| crystal | system | method | remark | ¹⁷O quadrupolar coupling constant C_Q [MHz] |
|---|---|---|---|---|
| amorphous InGaZnO4 (cooled at 270 K/ps) | O atom (bonded to 1 In and 3 Zn; 2.71 Å from the defect) at an O vacancy holding two H (charge 0; as two H on metals; the missing O was bonded to 2 In, 1 Ga and 1 Zn; nearest metals Ga at 1.8 Å, In at 2.2 Å, In at 2.3 Å, Zn at 2.3 Å and In at 3.6 Å) | LAK on r2SCAN geometries | such values missed their lab check; a learned potential made the glass | 2.86 |